First-principles data

Crystal	Case	Functional	Remark	Result
amorphous indium gallium zinc oxide with an atomic ratio of In:Ga:Zn = 4:1:1	In atom (bonded to 6 O; 3.61 Å from the defect) at interstitial H (charge -1; as H on metal; nearest metals Ga at 1.6 Å, In at 2.8 Å, In at 3.1 Å, In at 3.3 Å and Ga at 3.3 Å)	r2SCAN	such values missed their lab check, which had only other elements; a learned potential made the glass; usually not the lowest form at this charge	nuclear quadrupole interaction constant C_Q(¹¹⁵In) 145 MHz; η (EFG) 0.33
a-In-Zn-O (cation ratio In:Zn = 5:1)	In atom (bonded to 5 O; 3.18 Å from the defect) at interstitial H (charge -1; as H on metal; nearest metals In at 1.9 Å, In at 1.9 Å, In at 3.2 Å, In at 3.2 Å and In at 3.5 Å)	r2SCAN	such values missed their lab check, which had only other elements; a learned potential made the glass; usually not the lowest form at this charge; includes a lasting rearrangement of the glass	nuclear quadrupole interaction constant C_Q(¹¹⁵In) 193 MHz; η (EFG) 0.69
amorphous indium gallium zinc oxide with an atomic ratio of In:Ga:Zn = 2:3:1	In atom (bonded to 5 O; 3.78 Å from the defect) at an O vacancy holding two H (charge +2; as one H on metal and a hydroxyl; the missing O was bonded to 1 In and 2 Ga; nearest metals Ga at 1.9 Å, In at 1.9 Å, Ga at 3.1 Å, Ga at 3.2 Å and Ga at 3.6 Å)	HSE06 on r2SCAN geometries	such values missed their lab check, which had only other elements; a learned potential made the glass; includes a lasting rearrangement of the glass	nuclear quadrupole interaction constant C_Q(¹¹⁵In) 216 MHz
a-In-Zn-O (cation ratio In:Zn = 2:1)	In atom (bonded to 6 O; 2.99 Å from the defect) at interstitial H (charge +1; as a hydroxyl; nearest metals In at 2.6 Å, In at 2.7 Å, In at 2.8 Å, In at 2.9 Å and In at 3.0 Å)	HSE06 on r2SCAN geometries	such values missed their lab check, which had only other elements; a learned potential made the glass	nuclear quadrupole interaction constant C_Q(¹¹⁵In) 209 MHz